Calculated properties

formula	space group	system	theory	result	lab value
monoclinic Ag2CO3	-	-	the study of doping limits (r2SCAN, against HSE06's band edges)	p-type doping limit above the valence-band top -0.86 eV; n-type doping limit below the conduction-band bottom 0.57 eV; lower doping limit -0.86 eV	-
Al3VO6	C2/m, #12	ion: H, by: interstitial, directions: 1	r2SCAN+U (on a learned potential's structures, which DFT didn't relax again where its forces were small, with any size correction from that potential's own relaxations)	migration barrier for interstitial H along the easiest path 0.13 eV	-
Maddrell's salt (NaPO3)	-	-	r2SCAN meta-GGA	energy of formation -2.4 eV per atom	NaPO3 (phase not stated): formation enthalpy = -1208 kJ/mol (298 K)
Sm5Ag8In3	Pm-3m, #221	-	r2SCAN meta-GGA	bulk modulus 73 GPa	-
Fe2O(NO3)4	C2/c, #15	(001) slab	r2SCAN+U+rVV10	surface energy 0.2 J/m²	-
NaSc2Al7C7	P-6m2, #187	-	r2SCAN meta-GGA	shear modulus 96 GPa; Young's modulus 234 GPa	-
TeF6	R-3, #148	(01-15) slab	r2SCAN+rVV10	surface energy 0.1 J/m²	-
Pt3Ga5	I4/m, #87	-	r2SCAN meta-GGA	bulk modulus 145 GPa	-
La2GeTe	P42/mmc, #131	-	r2SCAN+rVV10	volume 33 Å³ per atom	-
Bi12RuO20	I23, #197	-	r2SCAN meta-GGA	energy of formation -1.2 eV per atom	-
KCu6O8	I4/mmm	-	r2SCAN meta-GGA	net moment 0.0 μB per atom	-
Mg3TeSe2	P-3m1	-	r2SCAN meta-GGA	density 4.43 g/cm³; energy above competing phases 62 meV/atom; cohesive energy 3.35 eV/atom	-